First-principles data

compound & symmetry & theory & electron band mass [mₑ] \\
\hline
triclinic Sc2YInAl2N6 & P1 & r2SCAN & 0.51 \\